Simulation summary

DFT-HSE06 run on RhSnTe (P2_1/c), at 1.5 GPa finished: calculated E_g^dir = 0.701 eV